Computed values

4H-SiC (space group P6_3mc), nearest-neighbor Al_{Si}–B_{Si} pair, 4H polytype, charge -1, Cs symmetry, atom: the defect's B, with 3 C as neighbours | DFT (r2SCAN) | maximum eigenvalue of the atom's 3×3 on-site Hessian block (all other atoms frozen) 24.4 eV/Å² | second-largest eigenvalue of the single-atom Hessian (all other atoms frozen) 20.7 eV/Å² | lowest eigenvalue of the single-atom Hessian (all other atoms frozen) 9.59 eV/Å²
Si, nearest-neighbor Sn_{Si}–C_{i} pair, charge +1, Cs symmetry, atom: the defect's C, with 3 Si as neighbours | DFT (r2SCAN) | maximum eigenvalue of the atom's 3×3 on-site Hessian block (all other atoms frozen) 35.8 eV/Å² | second-largest eigenvalue of the single-atom Hessian (all other atoms frozen) 20.9 eV/Å² | lowest eigenvalue of the single-atom Hessian (all other atoms frozen) 3.72 eV/Å²
monoclinic HfO2 (space group P2_1/c), nearest-neighbor C_{O}–H_{i} pair, charge +1, at a 3-fold site of O, C1 symmetry, atom: the defect's C, with 1 H, 1 O and 3 Hf as neighbours | DFT (r2SCAN) | maximum eigenvalue of the atom's 3×3 on-site Hessian block (all other atoms frozen) 41.9 eV/Å² | second-largest eigenvalue of the single-atom Hessian (all other atoms frozen) 25.8 eV/Å² | lowest eigenvalue of the single-atom Hessian (all other atoms frozen) 11.0 eV/Å²
alpha-quartz SiO2 (space group P3_221), O_{i} defect, charge +1, C1 symmetry, atom: the defect's O, with 1 O and 1 Si as neighbours | DFT (r2SCAN) | maximum eigenvalue of the atom's 3×3 on-site Hessian block (all other atoms frozen) 46.0 eV/Å² | second-largest eigenvalue of the single-atom Hessian (all other atoms frozen) 17.0 eV/Å² | lowest eigenvalue of the single-atom Hessian (all other atoms frozen) 2.64 eV/Å²
sapphire (Al2O3), nearest-neighbor N_{O}–H_{i} pair, charge +1, C1 symmetry, atom: the defect's H, with 1 N as neighbours | DFT (r2SCAN) | maximum eigenvalue of the atom's 3×3 on-site Hessian block (all other atoms frozen) 38.0 eV/Å² | second-largest eigenvalue of the single-atom Hessian (all other atoms frozen) 4.64 eV/Å² | lowest eigenvalue of the single-atom Hessian (all other atoms frozen) 1.32 eV/Å² | harmonic ZPE(H) − ZPE(D) 87 meV
beta-Si3N4, nearest-neighbor C_{N}–v_{N} pair, charge +2, C1 but nearly Cs symmetry, atom: the defect's C, with 3 Si as neighbours | DFT (r2SCAN) (remark: the structure may be metastable in r2SCAN) | maximum eigenvalue of the atom's 3×3 on-site Hessian block (all other atoms frozen) 51.5 eV/Å² | second-largest eigenvalue of the single-atom Hessian (all other atoms frozen) 37.9 eV/Å² | lowest eigenvalue of the single-atom Hessian (all other atoms frozen) 7.88 eV/Å²